Computed values

| formula | symmetry | theory | net moment [μB per atom] |
|---|---|---|---|
| LaEuP2O8 | I-4m2 | PBEsol | 0.5 |